Si: the Si(001) surface with 2 B, 1 P and 2 H added, and 2 Si removed, structure 1fcf0a / PBEsol / relative energy (starting structure = 0) -3.02 eV
Al2O3: α-Al2O3 with 4 N added and 2 O removed, in charge state −2, structure f4a38b / PBEsol / relative energy (starting structure = 0) -2.46 eV
HfO2: polar orthorhombic HfO2 with 1 O, 1 Zr and 1 H added, and 1 Hf removed, in charge state −2, structure 8f6918 / PBEsol / relative energy (starting structure = 0) 0.13 eV